transition-state theory on RPBE with PBEsol's prefactor run on N_1 on Hf(0001) (remark: the same calculation in r2SCAN+rVV10 missed its lab check on barriers; the program warned about an electronic state; the slab's magnetism may be an artefact) finished: single-path hopping rate in the most favorable direction at 25 °C = 0.00015 s⁻¹, single-path hopping rate in the most favorable direction at 100 °C = 0.41 s⁻¹, single-path hopping rate in the most favorable direction at 250 °C = 3400 s⁻¹, single-path hopping rate in the most favorable direction at 400 °C = 510000 s⁻¹
transition-state theory on PBEsol with r2SCAN+rVV10's prefactor run on single Cu adatom on one layer of pseudomorphic Ru on Mo(110) (remark: not checked against measurements; the added element's arrangement is assumed) finished: single-path hopping rate in the most favorable direction at 25 °C = 400 s⁻¹, single-path hopping rate in the most favorable direction at 100 °C = 40000 s⁻¹, single-path hopping rate in the most favorable direction at 250 °C = 7.8e+06 s⁻¹
transition-state theory on r2SCAN+rVV10 with rev-vdW-DF2's prefactor run on adsorbed Ga monomer on the clean (001) surface of beta-Mo2N (remark: this method missed its lab check on barriers; the slab's magnetism may be an artefact) finished: single-path hopping rate in the most favorable direction at 25 °C = 0.0054 s⁻¹, single-path hopping rate in the most favorable direction at 100 °C = 5.6 s⁻¹, single-path hopping rate in the most favorable direction at 250 °C = 15000 s⁻¹, single-path hopping rate in the most favorable direction at 400 °C = 1.2e+06 s⁻¹
transition-state theory on PBEsol run on Mo on Pt(111)-supported pseudomorphic bilayer Ag (one adatom) (remark: not checked against measurements; the added element's arrangement is assumed; only a scale, as the barrier is under 3 kT) finished: single-path hopping rate in the most favorable direction at 25 °C = 6.1e+11 s⁻¹, single-path hopping rate in the most favorable direction at 100 °C = 7.2e+11 s⁻¹, single-path hopping rate in the most favorable direction at 250 °C = 8.6e+11 s⁻¹, single-path hopping rate in the most favorable direction at 400 °C = 9.6e+11 s⁻¹
transition-state theory on RPBE with r2SCAN+rVV10's prefactor run on P_1 on Ag(111) (remark: the same calculation in r2SCAN+rVV10 missed its lab check on barriers; only a scale, as the barrier is under 3 kT) finished: single-path hopping rate in the most favorable direction at 250 °C = 3.8e+11 s⁻¹, single-path hopping rate in the most favorable direction at 400 °C = 6.5e+11 s⁻¹
transition-state theory on HSE06//r2SCAN+rVV10 with r2SCAN+rVV10's prefactor run on a single Ag adatom on monolayer 1T-ZrS2 (remark: the same calculation in r2SCAN+rVV10 missed its lab check on barriers; the program warned about an electronic state; may depend on the cell and k-mesh) finished: single-path hopping rate in the most favorable direction at 25 °C = 4.2e+10 s⁻¹, single-path hopping rate in the most favorable direction at 100 °C = 9e+10 s⁻¹
transition-state theory on RPBE with r2SCAN+rVV10's prefactor run on F_1 on Nb(110) (remark: the same calculation in r2SCAN+rVV10 missed its lab check on barriers) finished: single-path hopping rate in the most favorable direction at 25 °C = 3.2e+10 s⁻¹, single-path hopping rate in the most favorable direction at 100 °C = 8.5e+10 s⁻¹
transition-state theory on PBEsol run on a single Zr adatom on Pd(111) (remark: the same calculation in r2SCAN+rVV10 missed its lab check on barriers) finished: single-path hopping rate in the most favorable direction at 25 °C = 1.3e+10 s⁻¹, single-path hopping rate in the most favorable direction at 100 °C = 3.8e+10 s⁻¹, single-path hopping rate in the most favorable direction at 250 °C = 1.3e+11 s⁻¹